DFT results

## LiCl (Pa-3)
r2SCAN0 results
ΔHf: -2.05 eV/atom
expt.: LiCl (cubic, Fm-3m): formation enthalpy -408 kJ/mol

## Ba4Bi2O (I-42d)
r2SCAN+rVV10 results
atomic volume: 39.2 Å³ per atom

## Co2V3O10 (C2/m)
r2SCAN results
ΔHf: -2.03 eV/atom

## K3VO4 (P213)
r2SCAN results
ε_elec from r2SCAN: 2.68